DFT results

With HSE06 hybrid DFT, we obtain for As on Si's site next to Zn on Si's site in diamond cubic Si (space group Fd-3m) (charge 0, spin 1/2, about Cs symmetry, nucleus: Si with 1 Zn at 2.34 Å and 3 Si at 2.34 Å, 3.96 Å from the atom with the most spin) (remark: rough, as it's sensitive to the k-mesh; the isotropic part lacks core polarization) a smallest-magnitude principal value of the ²⁹Si hyperfine tensor of 8.91 MHz, a ²⁹Si A-tensor principal component of second-largest magnitude of 11.8 MHz and a ²⁹Si HF tensor principal value A<sub>ii</sub> (largest in magnitude) of 12.4 MHz. With HSE06 hybrid DFT, we obtain for an yttrium substitutional on silicon (YSi) in alpha-quartz silica (charge +1, spin 1, about C1 symmetry, nucleus: Si with 4 O at 1.59 to 1.67 Å, 3.94 Å from the atom with the most spin) (remark: a lower, rearranged state exists; the isotropic part lacks core polarization) a smallest-magnitude principal value of the ²⁹Si hyperfine tensor of 17.9 MHz, a ²⁹Si A-tensor principal component of second-largest magnitude of 19.5 MHz and a ²⁹Si HF tensor principal value A<sub>ii</sub> (largest in magnitude) of 19.9 MHz. Calculations on an iron substitutional on silicon (FeSi) in sinoite (disilicon dinitride oxide) (charge +1, spin 3/2, about C1 symmetry, nucleus: Si with 1 O at 1.61 Å and 3 N at 1.71 to 1.76 Å, 3.14 Å from the atom with the most spin) with HSE06 hybrid DFT (remark: the ground state is unsure; the isotropic part lacks core polarization) yield a smallest-magnitude principal value of the ²⁹Si hyperfine tensor of -8.60 MHz, a ²⁹Si A-tensor principal component of second-largest magnitude of -8.81 MHz and a ²⁹Si HF tensor principal value A<sub>ii</sub> (largest in magnitude) of -11.0 MHz. Calculations on a chromium substitutional on silicon (CrSi) in 4H-silicon carbide (4H polytype, charge -1, spin 3/2, on the quasi-cubic site of Si, about Cs symmetry, nucleus: Si with 4 C at 1.85 to 1.89 Å, 3.08 Å from the atom with the most spin, mean of 4 alike) with HSE06 hybrid DFT (remark: the isotropic part lacks core polarization) yield a smallest-magnitude principal value of the ²⁹Si hyperfine tensor of -14.3 MHz, a ²⁹Si A-tensor principal component of second-largest magnitude of -14.7 MHz and a ²⁹Si HF tensor principal value A<sub>ii</sub> (largest in magnitude) of -16.9 MHz. With HSE06 hybrid DFT, we obtain for Mg on Si's site in beta-Si3N4 (space group P63/m) (charge -1, spin 1/2, about Cs symmetry, nucleus: Si with 4 N at 1.64 to 1.77 Å, 3.52 Å from the atom with the most spin, mean of 2 alike) (remark: the isotropic part lacks core polarization) a smallest-magnitude principal value of the ²⁹Si hyperfine tensor of 2.58 MHz, a ²⁹Si A-tensor principal component of second-largest magnitude of 3.70 MHz and a ²⁹Si HF tensor principal value A<sub>ii</sub> (largest in magnitude) of 3.79 MHz. Calculations on the hydrogen–carbon complex (H<sub>i</sub>–C<sub>Si</sub>) in zinc-blende Si<sub>0.5</sub>Ge<sub>0.5</sub> (space group No. 216) (an ordered alloy, charge 0, spin 1/2, about C3v symmetry, nucleus: Si with 4 Ge at 2.35 to 2.40 Å, 2.35 Å from the atom with the most spin, mean of 3 alike) with HSE06 hybrid DFT (remark: the isotropic part lacks core polarization) yield a smallest-magnitude principal value of the ²⁹Si hyperfine tensor of 13.3 MHz, a ²⁹Si A-tensor principal component of second-largest magnitude of 14.4 MHz and a ²⁹Si HF tensor principal value A<sub>ii</sub> (largest in magnitude) of 16.1 MHz.